Simulation summary

We ran optB88-vdW//rev-vdW-DF2 on the elementary step CH3CH(CH3)OH* → CH3CH(CH3)O* + H* on EtCp-covered Mo(110) (2.3 EtCp nm⁻²) (cell cross-section 1.75 nm^2) (remark: the same calculation in rev-vdW-DF2 missed its lab check on clean surfaces' barriers; any barrier to entering the layer is left out) and found that its transition-state energy referenced to the vapour-phase reactant is -0.44 eV.
When V-substituted anatase TiO2 with 4 of the Ti atoms replaced and 1 removed in every 16 formula units (lowest-energy config. found, stress σ = 0) is calculated with DFT-LDA (remark: the same calculation in r2SCAN+rVV10 missed its lab check; these methods wrongly put other TiO2 phases below rutile), the relative energy (rutile = 0) is -42.2 meV per formula unit.
We ran r²SCAN ΔSCF on r²SCAN+rVV10 geometries on a C atom (bonded to 2 H, C and Zn; C-C 1.53 Å, C-Zn 1.97 Å) of intact adsorbed ZnEt2 on (2×2)-O/Ru(0001) (0.25 ML, hcp hollow) (adsorbed at a surface density of 0.57 × 10¹⁴ per cm²) (remark: its lab check passed, but had no case like this; at best metastable, as a reacted form is lower) and found that its C 1s binding energy (referenced to the Fermi level, calibrated to one measured line) is 283.03 eV.
We ran LDA on r²SCAN+rVV10 geometries on a short-circuited Pt(111)/wurtzite Al0.67Sc0.33N(0001)/Pt(111) capacitor (8 cation planes thick, ordered alloy with zigzag chains of the rarer cation, fcc Pt strained to fit the film, abrupt single-domain model, with Mo in place of the metal of the electrode's first plane at its top interface, at the bottom electrode) (remark: the same calculation in r2SCAN+rVV10 missed its lab check; an electrode reconstructed; includes any change in the interface's bonding) and found that its electron barrier with polarization pointing away from the electrode minus that with it pointing toward the electrode is -0.43 eV.
When the V(Al)–N(O) pair in theta-Al2O3 (C2/m) (charge +3, spin 1/2, on the Al site with 4 O at a mean 1.77 Å and the O site with 3 Al at a mean 1.83 Å, about Cs symmetry, nucleus: N with 3 O at 1.32 to 1.34 Å, part of the defect and with the most spin) is calculated with r²SCAN on HSE06 geometries (remark: in a test radical the isotropic part was over 25% off the all-electron value), the ¹⁴N Fermi contact hyperfine constant is 135 MHz and the axial part b of the ¹⁴N hyperfine interaction (A∥ = a_iso + 2b) is 30.9 MHz.
We ran HSE06 hybrid DFT on an As dangling bond (backed by two Ga and one In) with added OH near the interface of Al2O3 on In0.5Ga0.5As(110) (In0.5Ga0.5As side, 0.6 Å from interface 1, i.e. the upper (110) face of In0.5Ga0.5As meeting Al2O3) (remark: one site in one model; the defect moves or rebonds away from this site; the site was built around H, so may be tight; a lower structure may be missing; the passivant also bonds to other atoms; a nearby site is lower; a lower state of another sort isn't counted; not checked against measurements) and found that its dissociation energy into the defect plus a free OH radical (positive if bound), charge 0 conserved is 2.98 eV.
When diffusion of the pair of substitutional Si and a vacancy on Ni sites along the Σ5 (210)[001] symmetric tilt grain boundary in CsCl-type NiAl is calculated with RPBE (remark: not checked against measurements; the defect's lowest form includes an antisite, and might come apart), the energy of the defect at the boundary minus that of the same defect in bulk NiAl is -1.34 eV.
We ran HSE06 hybrid DFT on N on O's site next to N on O's site in monoclinic ZrO2 (P21/c) (charge +1, spin 1/2, on the O site with 3 Zr at a mean 2.09 Å and the O site with 3 Zr at a mean 2.09 Å, about C1 symmetry, nucleus: O with 3 Zr at 2.06 to 2.12 Å, 2.74 Å from the atom with the most spin) and found that its smallest-magnitude principal value of the ¹⁷O hyperfine tensor is -3.14 MHz, its principal component of A(¹⁷O) with the second-largest magnitude is -3.16 MHz, its principal component of A(¹⁷O) with the largest absolute value is -12.2 MHz and its core contribution to the ¹⁷O Fermi contact term is 2.27 MHz.